With rev-vdW-DF2, we obtain for Al(C2H5)3 adsorbed on Al/Ni-terminated NiAl(110) precovered with 4.3 CO per nm² (0.94 nm² cell) (remark: it may split as it lands) a shortest bond from adsorbate Al to surface Ni of 2.51 Å, a shortest bond from adsorbate Al to surface Al of 2.93 Å, a shortest bond from adsorbate C to surface Ni of 2.12 Å, a longest Al-C bond length within the adsorbate of 2.35 Å, a longest C-C bond length within the adsorbate of 1.54 Å and a Al-H bond length within the adsorbate of 1.98 Å.

With TASK, we obtain for an O vacancy near the interface of amorphous SiO2 on amorphous InGaZnO4 (model 2) (4.4 Å into the amorphous InGaZnO4 from interface 2, at a site bonded to 1 Ga + 1 In + 1 Zn) (remark: one site in one model; one charge is only metastable; the glass itself may hold the carrier; the defect moves or rebonds away from this site; a nearby site is lower; a lower state of another sort isn't counted; not converged with the cell's size; a lower structure may be missing; the same calculation in HSE06 missed its lab check) a transition level above valence band of amorphous InGaZnO4 (+2/+1) of 3.35 eV.

With rev-vdW-DF2, we obtain for adsorbed AlH(N(CH3)2) on W(110) (remark: this method missed its lab check) a formation energy (against Al(s), CH4(g), NH3(g) and H2(g)) of -0.55 eV.

Calculations on aqueous [Ru(C3H6NO3)(H2O)4]²⁺ (octahedral, doublet, ligand bound by 1 amine N and 1 carboxyl O, protonated at alcohol O; ligand, in any protonation state: L-serinate) with B3LYP-D4/C-PCM with 12 explicit outer waters yield a mean bond length from Ru to the ligand's carboxyl O of 1.992 Å, a mean bond length from Ru to the ligand's amine N of 2.080 Å, a mean bond length from Ru to water of 2.077 Å, a number of hydrogen bonds donated to the outer waters of 9 and a number of hydrogen bonds accepted from the outer waters of 4.

Calculations on an unsupported 0.62-nm-thick nanosheet with (110) faces, made of CoSi [P213, cubic] (12 atomic layers, both faces Si-terminated and cut 0.58 Å above the next Co/Si layer, 300 K, current along [1-10]) with PBEsol on rescaled r2SCAN geometries (remark: not checked against measurements; functionals differ widely on its moments) yield a ballistic conductance per width (Fermi level shifted by -0.2 eV) of 1.21 G₀/nm, a ballistic conductance per width (Fermi level shifted by -0.1 eV) of 2.42 G₀/nm, a ballistic conductance per width (Fermi level shifted by +0.1 eV) of 3.47 G₀/nm and a ballistic conductance per width (Fermi level shifted by +0.2 eV) of 3.78 G₀/nm.

With r2SCAN ΔSCF on r2SCAN+rVV10 geometries, we obtain for a surface Ir atom (bonded to 9 Ir, and to C of the adsorbate; 1.1 Å below the adsorbate-free surface's top heavy atom) beside reacted CH2 (split into CH (on Ir and O) and H (on Ir)) on Ir(111), with a quarter layer of O in fcc hollows (2×2) (coverage 0.98 per nm²) (remark: other products may be lower) a core-level Ir 4f7/2 binding energy (from the Fermi level, calibrated to one measured line) of 60.77 eV, a core-level Ir 4f7/2 binding-energy shift (relative to the substrate's own line) of -0.04 eV, an initial-state part of the Ir 4f7/2 shift (relative to the substrate's own line) of -0.28 eV and a final-state (screening) part of the Ir 4f7/2 shift (relative to the substrate's own line) of 0.24 eV.

Calculations on the band of the antisymmetric C-H stretch of CH3 bonded to N (the higher in wavenumber of 2 such; 4 modes per cell) at the reacting site after the step Hf(NEtMe)4 → Hf(NEtMe)3* + NEtMe* on pristine β-Si3N4(0001) (1.5 nm² cell) with r2SCAN+rVV10 (remark: such values missed their lab check in r2SCAN+rVV10; the product may have lower forms) yield a harmonic wavenumber of the band's lowest mode of 3056 cm-1, a harmonic wavenumber of the band's highest mode of 3137 cm-1, a harmonic wavenumber (as seen by a field normal to the surface) of 3084 cm-1 and a harmonic wavenumber (as seen by a field parallel to the surface) of 3078 cm-1.

With rev-vdW-DF2, we obtain for CH2C(CH2)O adsorbed on Ru(10-15) a net Bader charge on the adsorbate of -0.64 e, a work function change on adsorption (one adsorbate per 1.35 nm²) of -0.07 eV and a highest harmonic wavenumber of the adsorbate of 3072 cm-1.

Calculations on one HF molecule in fluorosilicate glass (SiOF) with 7% F (modelled as Si36F8O68) (at one cell's lowest site, centred 2.61 Å from the nearest atom of the undisturbed glass, closest contact H to O 1.71 Å, at rest) with r2SCAN+rVV10 (remark: the glass is a bond-switching model) yield a harmonic wavenumber of the guest with the glass held still (highest mode) of 3630 cm-1, a harmonic wavenumber of the guest with the glass held still (2nd highest mode) of 730 cm-1, a harmonic wavenumber of the guest with the glass held still (3rd highest mode) of 600 cm-1, a harmonic wavenumber of the guest with the glass held still (4th highest mode) of 190 cm-1, a harmonic wavenumber of the guest with the glass held still (5th highest mode) of 120 cm-1 and a harmonic wavenumber of the guest with the glass held still (6th highest mode) of 60 cm-1.

With r2SCAN + T-matrix and Boltzmann transport, we obtain for W on the Al site (W(Al)) in sapphire (Al2O3) (charge +3, no free-carrier scattering, averaged over directions) (remark: this method missed its lab check on dopants that give free carriers; the defect's scattering is probably a little low) a lattice thermal conductivity at 300 K (1e17 defects/cm³) of 39.5 W/(m K), a lattice thermal conductivity at 300 K (1e18 defects/cm³) of 39.0 W/(m K), a lattice thermal conductivity at 300 K (1e19 defects/cm³) of 35.6 W/(m K), a lattice thermal conductivity at 300 K (1e20 defects/cm³) of 23.5 W/(m K) and a lattice thermal conductivity at 300 K (1e21 defects/cm³) of 9.05 W/(m K).

Calculations on the gas-phase reaction SiCl3OC(CH3)(CHC(CH3)(O)) → CH3CCC(CH3)O + SiCl3OH with ωB97M-V//PBE0-D3(BJ) (remark: this method missed its lab check on main-group barriers) yield an activation enthalpy at 298 K (one step) of 312.9 kJ/mol.

Calculations on the gas-phase ion-pair formation e⁻ + IrMeCl2 → IrMeCl⁺ + Cl⁻ + e⁻ with r2SCAN-D4//ωB97X-D3(BJ) (remark: not checked against measurements) yield a thermochemical threshold energy at 0 K of 8.76 eV.

With harmonic transition-state theory on rev-vdW-DF2, we obtain for the surface reaction Ti(HF)NF2_ads → TiNF2_ads + HF_ads at the N/Ti-terminated (100) surface of TiN (remark: this method missed its lab check on barriers; a bond is so stretched that an adsorbate may be little more than its pieces; freeing the products takes more than this barrier; a reactant or product has no intact minimum) a log10 of the forward rate constant in s⁻¹ (200 °C) of 11.0, a log10 of the forward rate constant in s⁻¹ (300 °C) of 11.4 and a log10 of the forward rate constant in s⁻¹ (400 °C) of 11.7.

Calculations on Al substituting for B at the (111) coherent twin boundary in BAs [F-43m, cubic] (a rotation twin, charge 0) with r2SCAN (VASP) yield a relaxation volume (far from the fault) of 16.8 Å³.

With r2SCAN, we obtain for an O atom (bonded to 1 In and 2 Zn; 3.71 Å from the defect) at interstitial H (charge +1; as a hydroxyl; nearest metals Ga at 2.4 Å, Zn at 2.6 Å, Zn at 2.7 Å, Zn at 2.8 Å and Ga at 3.2 Å) in amorphous In-Ga-Zn oxide (In:Ga:Zn = 1:3:6) (remark: not checked against measurements; a learned potential made the glass; without the cell's charged background, about 0.2 eV higher per unit of positive charge; with the core hole its sign may differ) an initial-state O 1s binding-energy shift (relative to its element's mean in the defect-free film) of -0.30 eV and an initial-state O 1s binding-energy shift (relative to the same atom without the defect) of -0.03 eV.

With HSE06, we obtain for Co on the Al site (Co(Al)) in In3AlAs4 [P-43m, cubic] (an ordered alloy) (remark: this charge state isn't settled) a distance from the Co atom to its nearest neighbour, As (charge -1) of 2.44 Å and a displacement of the Co atom from the lattice site (charge -1) of 0.00 Å.